At the DD-PBE0 on HSE06 geometries level, a nitrogen dopant on an oxygen site adjacent to interstitial fluorine (N(O)–Fᵢ) in bixbyite In₂O₃ (Ia3̄) (charge -1, spin 1/2, about C1 symmetry, nucleus: In with 5 O at 2.12 to 2.27 Å and 1 F at 2.22 Å, 2.57 Å from the atom with the most spin) (remark: a lower, rearranged state exists; the isotropic part lacks core polarization) shows an isotropic hyperfine coupling constant a_iso for ¹¹⁵In of -182 MHz and an anisotropic ¹¹⁵In hyperfine interaction constant b (A∥ = a + 2b) of 12.1 MHz. According to DD-PBE0 on HSE06 geometries, an indium vacancy (V(In)) in InGaZnO₄ (P2/m) (Ga and Zn ordered in rows, charge -2, spin 1/2, on the In site with 6 O at a mean 2.19 Å, about Cs symmetry, nucleus: In with 6 O at 2.13 to 2.23 Å, 5.07 Å from the atom with the most spin, mean of 2 alike) (remark: the isotropic part lacks core polarization) has an isotropic hyperfine coupling constant a_iso for ¹¹⁵In of -6.11 MHz and an anisotropic ¹¹⁵In hyperfine interaction constant b (A∥ = a + 2b) of 0.24 MHz.